Task: estimate the GGA-PBEsol result for Na2SiTeO6 in R3.
Answer: polycrystalline shear modulus in the Voigt-Reuss-Hill approximation 50.15 GPa, polycrystalline Young's modulus (Hill) 127.5 GPa, second-order elastic constant C11 256.1 GPa, second-order elastic constant C12 98.95 GPa and second-order elastic constant C13 27.11 GPa